Calculations on sulfur incorporated at one Si lattice site 1.5 Å beneath the IrSi(011) surface (Si-terminated) (c > a > b cell setting, S does not stay on the site when relaxed) with rev-vdW-DF2 yield a height of S above the clean surface's top atoms of 0.47 Å, a displacement of S from the lattice site of 2.01 Å, a distance from S to the nearest Ir of 2.33 Å, a distance from S to the nearest Si of 2.53 Å, a Bader charge of S of -0.39 e and a largest displacement of a host atom of 1.02 Å.
With rev-vdW-DF2, we obtain for S_Si in WSi2(112) (tetragonal phase, Si termination, depth 0.5 Å) (off-site relaxation of S) (remark: metastable, as a structure with a displaced host atom lies lower) a height of S above the clean surface's top atoms of 0.72 Å, a displacement of S from the lattice site of 1.64 Å, a distance from S to the nearest Si of 2.11 Å, a distance from S to the nearest W of 2.50 Å, a Bader charge of S of -0.99 e and a largest displacement of a host atom of 0.41 Å.
Calculations on sulfur incorporated at one Si lattice site 3.0 Å beneath the NiSi2(111) surface (Si-terminated) with rev-vdW-DF2 yield a height of S above the clean surface's top atoms of -3.13 Å, a displacement of S from the lattice site of 0.09 Å, a distance from S to the nearest Ni of 2.36 Å, a distance from S to the nearest Si of 2.72 Å, a Bader charge of S of -0.52 e and a largest displacement of a host atom of 0.12 Å.
Calculations on Al/Ir-terminated IrAl(110) with one Ir atom 4.4 Å below the surface replaced by S with rev-vdW-DF2 yield a height of S above the clean surface's top atoms of -3.87 Å, a displacement of S from the lattice site of 0.56 Å, a distance from S to the nearest Al of 2.39 Å, a distance from S to the nearest Ir of 2.60 Å, a Bader charge of S of -1.13 e and a largest displacement of a host atom of 0.21 Å.
Calculations on S in place of one Ni atom 5.2 Å below the ferromagnetic Ni(100) surface with rev-vdW-DF2 yield a height of S above the clean surface's top atoms of -5.16 Å, a displacement of S from the lattice site of 0.25 Å, a distance from S to the nearest Ni of 2.31 Å, a Bader charge of S of -0.51 e, a change in the slab's magnetic moment of -1.4 μB and a largest displacement of a host atom of 0.05 Å.
Calculations on substitutional S at the Co site 4.3 Å below the Co/Si-terminated CoSi(100) surface (off-site relaxation of S) with rev-vdW-DF2 yield a height of S above the clean surface's top atoms of -3.35 Å, a displacement of S from the lattice site of 1.03 Å, a distance from S to the nearest Co of 2.19 Å, a distance from S to the nearest Si of 2.30 Å, a Bader charge of S of -0.97 e and a largest displacement of a host atom of 1.20 Å.
Calculations on sulfur incorporated at one Si lattice site 0.4 Å beneath the TaSi2(10-12) surface (Si-terminated) with rev-vdW-DF2 yield a height of S above the clean surface's top atoms of -0.24 Å, a displacement of S from the lattice site of 0.37 Å, a distance from S to the nearest Ta of 2.54 Å, a distance from S to the nearest Si of 2.68 Å, a Bader charge of S of -0.88 e and a largest displacement of a host atom of 0.08 Å.
With rev-vdW-DF2, we obtain for the S_Nb defect 4.1 Å beneath the Si-terminated (10-12) surface of NbSi2 (off-site relaxation of S) a height of S above the clean surface's top atoms of -3.24 Å, a displacement of S from the lattice site of 1.06 Å, a distance from S to the nearest Si of 2.22 Å, a distance from S to the nearest Nb of 2.62 Å, a Bader charge of S of -1.21 e and a largest displacement of a host atom of 0.57 Å.